Al₇Ge₈SbO₂₈ (P1, No. 1) (gap: HSE06, wavelength: 589, thickness: 500) was studied in r²SCAN with independent particles and HSE06's gap, where absorption reaches 1 per μm (remark: by direct transitions alone, 0.23 eV above the indirect gap), where its photon energy at which absorption reaches 1 per μm equals 4.87 eV.
Within r²SCAN+U with independent particles and HSE06's gap, where absorption reaches 1 per μm, La₂FeGaO₆ (P2₁/c, No. 14) (gap: HSE06, wavelength: 589, thickness: 500) (remark: 0.47 eV above the gap) is found to have a photon energy at which absorption reaches 1 per μm of 3.91 eV.
BaLa2ZnO5 (I4/mcm) (gap: HSE06, wavelength: 589, thickness: 500) was studied in r²SCAN with independent particles and HSE06's gap, where absorption reaches 1 per μm (remark: by direct transitions alone, 0.71 eV above the indirect gap), where its photon energy at which absorption reaches 1 per μm equals 5.38 eV.
perovskite CdSnO₃ (gap: HSE06, wavelength: 589, thickness: 500) was studied in r²SCAN with independent particles and HSE06's gap, where absorption reaches 1 per μm (remark: 0.72 eV above the gap), where its photon energy at which absorption reaches 1 per μm equals 3.34 eV.
Within r²SCAN with independent particles and HSE06's gap, where absorption reaches 1 per μm, Cs₂Ag₂ZrTe₄ (C222, No. 21) (gap: HSE06, wavelength: 589, thickness: 500) (remark: by direct transitions alone, 0.63 eV above the indirect gap) is found to have a photon energy at which absorption reaches 1 per μm of 2.48 eV.
Within r²SCAN with independent particles and HSE06's gap, where absorption reaches 1 per μm, La₃Al₅O₁₂ (Ia-3d, No. 230) (gap: HSE06, wavelength: 589, thickness: 500) (remark: 0.71 eV above the gap) is found to have a photon energy at which absorption reaches 1 per μm of 5.95 eV.
bixbyite In₂O₃ (Ia-3, No. 206) (gap: HSE06, wavelength: 589, thickness: 500) was studied in r²SCAN with independent particles and HSE06's gap, where absorption reaches 1 per μm (remark: 0.76 eV above the gap), where its photon energy at which absorption reaches 1 per μm equals 3.35 eV.
pyrite-type CdSe₂ (Pa-3, No. 205) (gap: HSE06, wavelength: 589, thickness: 500) was studied in r²SCAN+rVV10 with independent particles and HSE06's gap, where absorption reaches 1 per μm (remark: by direct transitions alone, 0.25 eV above the indirect gap), where its photon energy at which absorption reaches 1 per μm equals 1.75 eV.
ZrSnO₄ (Cmmm, No. 65) (gap: HSE06, wavelength: 589, thickness: 500) was studied in r²SCAN with independent particles and HSE06's gap, where absorption reaches 1 per μm (remark: 0.71 eV above the gap), where its photon energy at which absorption reaches 1 per μm equals 4.61 eV.
Within r²SCAN with independent particles and HSE06's gap, where absorption reaches 1 per μm, In2Ge2O7 (Fd-3m) (gap: HSE06, wavelength: 589, thickness: 500) (remark: 0.90 eV above the gap) is found to have a photon energy at which absorption reaches 1 per μm of 3.99 eV.
Mg₁₅SnB₁₄₄N₁₆ (R3m, No. 160) (gap: HSE06, wavelength: 589, thickness: 500) was studied in r²SCAN with independent particles and HSE06's gap, where absorption reaches 1 per μm (remark: by direct transitions alone, 0.42 eV above the indirect gap), where its photon energy at which absorption reaches 1 per μm equals 2.10 eV.
olivine-type CaMnGeO₄ (gap: HSE06, wavelength: 589, thickness: 500) was studied in r²SCAN+U with independent particles and HSE06's gap, where absorption reaches 1 per μm (remark: 0.82 eV above the gap), where its photon energy at which absorption reaches 1 per μm equals 4.27 eV.
Pr₃Re₂O₉ (P-1, No. 2) (gap: HSE06, wavelength: 589, thickness: 500) was studied in r²SCAN with independent particles and HSE06's gap, where absorption reaches 1 per μm (remark: by direct transitions alone, 0.11 eV above the indirect gap), where its photon energy at which absorption reaches 1 per μm equals 1.25 eV.
LiMgGaF6 (P42nm) (gap: HSE06, wavelength: 589, thickness: 500) was studied in r²SCAN+rVV10 with independent particles and HSE06's gap, where absorption reaches 1 per μm (remark: 0.36 eV above the gap), where its photon energy at which absorption reaches 1 per μm equals 9.19 eV.